Simulation summary

PBE run on C2 Si1 Ti1 (space group #160) (remark: doubtful) finished: electronic density of states near the Fermi level (within about 0.2 eV) = 0.307 states/eV per atom
AM05 run on C1 Li6 S1 (space group #187) finished: electronic density of states near the Fermi level (within about 0.2 eV) = 0.110 states/eV per atom
PBE run on TaC2 (space group P6/mmm), on the lattice of TaB2 finished: electronic density of states near the Fermi level (within about 0.2 eV) = 0.482 states/eV per atom, mean magnitude of the group velocity on the Fermi surface = 7.916 10⁵ m/s, Drude ħω_p (rms average over x, y and z) = 9.951 eV, intraband plasma energy for polarisation parallel to the basal plane = 10.24 eV, Drude plasma energy ħω_p along the c axis = 9.350 eV, orientation-averaged ρλ product = 4.435 10⁻¹⁶ Ω m²
PBE+SOC run on Zr2CN (space group R-3m), -0.75% biaxial strain in the (0001) plane finished: electronic density of states near the Fermi level (within about 0.2 eV) = 0.248 states/eV per atom, mean magnitude of the group velocity on the Fermi surface = 8.088 10⁵ m/s
PBE run on Nb1 O3 Sr1 (space group #74) finished: electronic density of states near the Fermi level (within about 0.2 eV) = 0.263 states/eV per atom
LDA run on umangite (Cu3Se2) finished: electronic density of states near the Fermi level (within about 0.2 eV) = 0.827 states/eV per atom
rev-vdW-DF2 run on C3 Ge1 Si3 Sn1 (space group #156) finished: electronic density of states near the Fermi level (within about 0.2 eV) = 0.225 states/eV per atom
PBEsol run on ordered Ta0.5Nb0.5As0.5P0.5 (space group #44), +1% isotropic strain within the (100) plane (remark: doubtful: the k-mesh, or the interpolation on it, may be too coarse) finished: electronic density of states near the Fermi level (within about 0.2 eV) = 0.148 states/eV per atom
PBE run on FeSi-type chromium monosilicide, uniaxially strained by +1% along [111] finished: electronic density of states near the Fermi level (within about 0.2 eV) = 1.044 states/eV per atom
PBE run on Ca1 Cd2 N2 (space group #139) finished: electronic density of states near the Fermi level (within about 0.2 eV) = 0.441 states/eV per atom
r2SCAN run on Bi1 Cd3 P1 (space group #67) (remark: doubtful) finished: electronic density of states near the Fermi level (within about 0.2 eV) = 0.285 states/eV per atom
PBEsol run on Ag1 Ta2 (space group #140), same cell size and shape as Ta2Ni finished: electronic density of states near the Fermi level (within about 0.2 eV) = 0.619 states/eV per atom
PBE run on Br3 N3 Ni2 Sc2 (space group #187) finished: electronic density of states near the Fermi level (within about 0.2 eV) = 0.346 states/eV per atom, spin polarisation in the vicinity of the Fermi level = 14.28 %, maximum local spin moment = 1.003 μ_B
revTPSS run on FeSe2 (space group P63/mmc) finished: electronic density of states near the Fermi level (within about 0.2 eV) = 0.483 states/eV per atom, spin polarisation in the vicinity of the Fermi level = 23.59 %, maximum local spin moment = 2.001 μ_B
PBE run on Ni4Hg3Sn3 (space group P2/m), +0.75% biaxial strain in the (001) plane finished: electronic density of states near the Fermi level (within about 0.2 eV) = 0.505 states/eV per atom, strain energy = 0.709 meV atom⁻¹, average in-plane stress (tensile positive) = 0.913 GPa
PBE run on Co2 Ga1 Ge1 Pt2 (space group #187) finished: electronic density of states near the Fermi level (within about 0.2 eV) = 0.842 states/eV per atom, spin polarisation in the vicinity of the Fermi level = -42.76 %, maximum local spin moment = 1.258 μ_B
PBEsol run on PtCoO2 delafossite (remark: doubtful) finished: electronic density of states near the Fermi level (within about 0.2 eV) = 0.166 states/eV per atom, mean magnitude of the group velocity on the Fermi surface = 6.383 10⁵ m/s
LDA (VWN) run on C2 Ni1 Y1 (space group #38), -3% isotropic strain within the (001) plane finished: electronic density of states near the Fermi level (within about 0.2 eV) = 0.373 states/eV per atom, mean magnitude of the group velocity on the Fermi surface = 3.249 10⁵ m/s
MS2 run on Co2 Ru1 (space group #38) (remark: doubtful: the cell isn't fully relaxed) finished: electronic density of states near the Fermi level (within about 0.2 eV) = 1.117 states/eV per atom, spin polarisation in the vicinity of the Fermi level = -4.46 %, maximum local spin moment = 1.831 μ_B
LDA run on TaNbCN (space group P4/mmm) finished: electronic density of states near the Fermi level (within about 0.2 eV) = 0.405 states/eV per atom, mean magnitude of the group velocity on the Fermi surface = 8.541 10⁵ m/s
LDA run on Hf1 Re1 S2 Se2 (space group #156) finished: electronic density of states near the Fermi level (within about 0.2 eV) = 0.517 states/eV per atom
PBE run on GaAlNAs (space group P3m1) finished: electronic density of states near the Fermi level (within about 0.2 eV) = 0.147 states/eV per atom
LDA run on TiMoS4 (space group P-6m2), -1.5% biaxial strain in the (0001) plane (remark: doubtful) finished: electronic density of states near the Fermi level (within about 0.2 eV) = 0.190 states/eV per atom
LDA run on Au1 In1 Mg1 Y1 (space group #216) finished: electronic density of states near the Fermi level (within about 0.2 eV) = 0.348 states/eV per atom, mean magnitude of the group velocity on the Fermi surface = 8.244 10⁵ m/s
PBE run on O4 Pt1 Ru1 (space group #65), uniaxially strained by +0.5% along [010] finished: electronic density of states near the Fermi level (within about 0.2 eV) = 0.613 states/eV per atom
r2SCAN run on gold (Au) finished: electronic density of states near the Fermi level (within about 0.2 eV) = 0.271 states/eV per atom, mean magnitude of the group velocity on the Fermi surface = 14.23 10⁵ m/s, Hill-averaged shear modulus GH = 19.17 GPa, Hill Young's modulus EH = 55.24 GPa, c11 = 171.7 GPa, c12 = 148.9 GPa [experiment: shear modulus = 28.5 GPa (fcc), Young's modulus = 74.5 GPa (polycrystal, cast), C11 = 190 GPa (fcc, 298 K), C12 = 163.8 GPa (single crystal)]
LDA run on RuO2 (space group P42/mnm), at 6 GPa finished: electronic density of states near the Fermi level (within about 0.2 eV) = 0.528 states/eV per atom
SCAN run on Cu1 Ga1 Sn1 (space group #107) finished: electronic density of states near the Fermi level (within about 0.2 eV) = 0.370 states/eV per atom, mean magnitude of the group velocity on the Fermi surface = 12.05 10⁵ m/s
PBE run on D022 HfAl3 (space group I4/mmm) finished: electronic density of states near the Fermi level (within about 0.2 eV) = 0.320 states/eV per atom, mean magnitude of the group velocity on the Fermi surface = 6.623 10⁵ m/s, Drude ħω_p (rms average over x, y and z) = 4.806 eV, intraband plasma energy for polarisation parallel to the basal plane = 4.925 eV, Drude plasma energy ħω_p along the c axis = 4.558 eV, orientation-averaged ρλ product = 15.37 10⁻¹⁶ Ω m²
PBEsol run on Mo1 Re1 S2 Se2, 2D form, biaxially strained in plane by -0.75% finished: electronic density of states near the Fermi level (within about 0.2 eV) = 0.456 states/eV per atom, strain energy = 1.333 meV atom⁻¹, mean in-plane 2D stress (positive = tensile) = -0.941 N/m
PBE run on LaYTi2O6 (space group P4/mmm), on the lattice of LaYAl2O6 finished: electronic density of states near the Fermi level (within about 0.2 eV) = 0.352 states/eV per atom
RPBE run on zinc blende niobium nitride finished: electronic density of states near the Fermi level (within about 0.2 eV) = 0.731 states/eV per atom, mean magnitude of the group velocity on the Fermi surface = 3.559 10⁵ m/s, energy difference ΔE with respect to the wurtzite phase = 37.93 meV atom⁻¹